| Formula | Theory | Unsigned energy difference vs. the rock salt polymorph (RPA) [meV per atom] |
|---|---|---|
| wurtzite lithium bromide | derived from the RPA on a second structure type (on r2SCAN's orbitals) | 3 |